MgCd2P2 in P-3m1
functional: HSE06 with spin-orbit coupling
excess of the least direct gap over the band gap by HSE06 with spin-orbit coupling: 0.28 eV
narrowing of HSE06's band gap by spin-orbit coupling: 0.00 eV

Cu₃PS₄ in Pmn2₁
functional: r2SCAN+rVV10
magnetic moment: 0.00 μB per atom

Zr₃NbNi₂N in Fd-3m, element: Nb
functional: a learned potential, harmonic, on a structure that the potential relaxed and DFT didn't
lowest optical phonon at Γ (negative if imaginary) by a learned potential: 72 cm⁻¹
highest phonon at Γ without the LO shift by a learned potential: 553 cm⁻¹
lowest phonon among the waves that double the cell (negative if imaginary) by a learned potential: 69 cm⁻¹
most imaginary phonon (negative, or 0 if there is none) by a learned potential: 0 cm⁻¹
top of the phonon spectrum by a learned potential: 553 cm⁻¹
mean phonon frequency by a learned potential: 219 cm⁻¹

SnGeS₂ in P2₁
functional: r2SCAN+rVV10
density: 4.31 g/cm³
energy above competing phases: 68 meV/atom
cohesive energy: 3.77 eV/atom

Ba₆SrBi₃F₈ in Pbam
functional: r2SCAN+rVV10
volume: 25.7 Å³ per atom

Cs₂Ge₄O₉ in P2₁2₁2₁
functional: r2SCAN0
remark: without LO-TO splitting
highest zone-center phonon: 982 cm⁻¹

MgCdSn₂P₄ in I-4, (102) surface
functional: r2SCAN+rVV10
surface energy: 0.90 J/m²

Cu₂MoO₄ in Ibam
functional: r2SCAN+U
density: 5.10 g/cm³
energy above competing phases: 105 meV/atom

ReGe₂ in C2/m
functional: r²SCAN
volume: 16.1 Å³ per atom

GeTe in P2₁3, carriers: holes
functional: HSE06
hole mass in HSE06, in the lightest direction: 0.17 mₑ
hole mass in HSE06, in the heaviest direction: 0.17 mₑ
assured density-of-states mass of the holes in HSE06: 0.75 mₑ
complexity factor of the holes in HSE06: 28.2
assured complexity factor of the holes in HSE06: 4.6
least vertical distance from the holes' band to the next, near its edge, in HSE06: 0.01 eV

Rh₈ZnSi₃ in Pm, spin-orbit: if heavy
functional: r²SCAN
resistivity at 300 K of a square wire 8 nm wide in r2SCAN, with any correction for spin-orbit coupling: 65.0 μΩ cm

B8 BeSe, (21-30) surface
functional: r2SCAN+rVV10
remark: perhaps lowered by a distortion
surface energy: 0.39 J/m²

RaBr₂ in Fm-3m
functional: r²SCAN
density-of-states mass of the electrons: 0.33 mₑ
density-of-states mass of the holes: 4.70 mₑ
electrons' least distance to the next band, among the states near their edge: 1.15 eV
electron mass in the lightest direction: 0.33 mₑ
electron mass in the heaviest direction: 0.33 mₑ
distance from the electrons' edge to the other spin's: 0.00 eV

CsCl2F in R3m
functional: HSE06
computed least direct gap: 4.60 eV

PtSnO₄ in P2/m
functional: r²SCAN
magnetic moment: 0.00 μB per atom

γ-Nb4N3 in I4/mmm
functional: r²SCAN
spread of the superconducting gap over the Fermi surface in r2SCAN, with any correction for spin-orbit coupling: 120 %
London penetration depth without defects: 49 nm
coherence length without defects in r2SCAN, with any correction for spin-orbit coupling: 41 nm
product of λ and the phonons' mean square energy in r2SCAN, with any correction for spin-orbit coupling: 783 meV²
logarithmic mean energy of the phonons that couple in r2SCAN, with any correction for spin-orbit coupling: 20.7 meV

LiCuSb in P4/nmm, (001) surface
functional: r²SCAN
work function: 4.41 eV

HgCdI₄ in I-4
functional: LDA
shear modulus: 7 GPa
Young's modulus: 18 GPa

hexagonal GeSb₂Te₄ in R-3m, temperature: 300
functional: Boltzmann equation in r2SCAN+rVV10
mean width of the phonons, as a share of their frequency, at 300 K by the Boltzmann equation in r2SCAN: 8.30 %

HgZnTe2 in I-42d
functional: G0W0 with spin-orbit coupling
computed band gap: 0.86 eV

GaSi4As in P212121
functional: r2SCANh
electronic permittivity: 10.89
lowest optical vibration at Γ: 57 cm⁻¹
highest vibration at Γ, with the longitudinal shift: 492 cm⁻¹

Al3Si5As3 in R3m
functional: r²SCAN
magnetic moment: 0.00 μB per atom

Tl₄Zr₃Te₈ in P4₁32, temperature: 300
functional: Boltzmann equation in r2SCAN+rVV10
mean lattice thermal conductivity in r2SCAN with dispersion forces at 300 K: 0.42 W/(m K)
lattice thermal conductivity in its worst direction at 300 K by the Boltzmann equation in r2SCAN: 0.42 W/(m K)
ratio of the best direction's lattice thermal conductivity to the worst's at 300 K by the Boltzmann equation in r2SCAN: 1.00
mean width of the phonons, as a share of their frequency, at 300 K by the Boltzmann equation in r2SCAN: 5.43 %
share of the lattice thermal conductivity that is tunnelling between modes at 300 K by the Boltzmann equation in r2SCAN: 42.14 %

MgCdSb₂ in P2₁2₁2₁
functional: r²SCAN
shear modulus: 21 GPa
Young's modulus: 54 GPa

La4Se3S in Pm-3m
functional: r2SCAN+rVV10
ratio of the second-greatest to the greatest of the three principal plasma energies: 1
share of sunlight that a flat surface absorbs: 41 %
transmittance of daylight through a film 10 nm thick: 71 %
plasmonic quality −ε1/ε2 at 633 nm: 0.76
reflectance at 633 nm: 44 %
contrast of the reflectance between polarisations at 633 nm: 0 points

Lu5In5Te8Se2 in R-3m
functional: r2SCAN with the gap of HSE06, with independent particles
film's extinction coefficient k at 365 nm: 2.49
film's refractive index n at 365 nm: 4.06

Al₅O₃(PO₄)₃ in C2
functional: HSE06
computed band gap: 6.86 eV

In₃O₂ in P-3m1
functional: GGA-PBEsol
volume: 18.0 Å³ per atom

LaNiO2(O2) in P-1
functional: r2SCAN+U
remark: without scattering by spins
lattice thermal conductivity along a at 300 K by the Boltzmann equation in r2SCAN+U: 7.48 W/(m K)
lattice thermal conductivity along b at 300 K by the Boltzmann equation in r2SCAN+U: 7.03 W/(m K)
lattice thermal conductivity along c at 300 K by the Boltzmann equation in r2SCAN+U: 5.49 W/(m K)
lattice thermal conductivity in its best direction at 300 K by the Boltzmann equation in r2SCAN+U: 10.20 W/(m K)
mean lattice thermal conductivity with one isotope of each element at 300 K by the Boltzmann equation in r2SCAN+U: 7.22 W/(m K)

ZrTi4C5 in I4/m
functional: r²SCAN
magnetic moment: 0.00 μB per atom

AlAsO₄ in P2/c, (11-1) surface
functional: r²SCAN
surface energy: 1.23 J/m²

ZnGa2GeN4 in Pmn21, temperature: 300
functional: r²SCAN
lattice thermal conductivity in its best direction at 300 K by the Boltzmann equation in r2SCAN: 95.45 W/(m K)
mean lattice thermal conductivity with one isotope of each element at 300 K by the Boltzmann equation in r2SCAN: 99.12 W/(m K)
share of the heat-carrying phonons' scattering that is by four-phonon collisions at 300 K by the Boltzmann equation in r2SCAN: 3.4 %
free path beyond which half of the heat is carried at 300 K by the Boltzmann equation in r2SCAN: 570.8 nm
lattice thermal conductivity along a at 300 K by the Boltzmann equation in r2SCAN: 88.00 W/(m K)
lattice thermal conductivity along b at 300 K by the Boltzmann equation in r2SCAN: 89.17 W/(m K)